Simulation summary

r2SCAN on HSE06 geometries gives the (Ti(Zr) + Ga(Zr)) complex in m-ZrO2 (charge 0, spin 1/2, about C1 symmetry, nucleus: Zr with 7 O at 2.05 to 2.23 Å, 2.15 Å from the atom with the most spin) (remark: hardly checked against measurements for such a metal; a lower, rearranged state exists; the isotropic part lacks core polarization; in a test radical the isotropic part was over 25% off the all-electron value) an axial hyperfine parameter b of ⁹¹Zr (defined by A∥ = a + 2b) of 0.24 MHz. r2SCAN on HSE06 geometries gives N on O's site next to N on O's site in ZrSiO4 (space group I41/amd) (charge -1, spin 1/2, about C1 symmetry, nucleus: Zr with 7 O at 2.13 to 2.30 Å and 1 N at 2.16 Å, 2.16 Å from the atom with the most spin) (remark: this charge is never the stable one; the isotropic part lacks core polarization; in a test radical the isotropic part was over 25% off the all-electron value) an axial hyperfine parameter b of ⁹¹Zr (defined by A∥ = a + 2b) of -1.04 MHz. r2SCAN on HSE06 geometries predicts that the (Zr(Al) + Ge(Al)) complex in corundum (Al2O3) (charge +1, spin 1/2, about C3 symmetry, nucleus: Zr with 6 O at 2.04 to 2.08 Å, part of the defect, 2.74 Å from the atom with the most spin) (remark: this charge is never the stable one; the isotropic part lacks core polarization; in a test radical the isotropic part was over 25% off the all-electron value) has an axial hyperfine parameter b of ⁹¹Zr (defined by A∥ = a + 2b) of -1.88 MHz. PBEsol on HSE06 geometries predicts that the (H(i) + Al(Hf)) complex in ordered Hf0.5Zr0.5O2 (space group Pc) (polar orthorhombic phase, Hf and Zr in alternate (001) planes, charge -1, spin 1/2, about C1 symmetry, nucleus: Zr with 7 O at 2.06 to 2.48 Å, with the most spin) (remark: hardly checked against measurements for such a metal; this charge is never the stable one; the orbital term is left out, and may be large; the isotropic part lacks core polarization) has an axial hyperfine parameter b of ⁹¹Zr (defined by A∥ = a + 2b) of -13.7 MHz.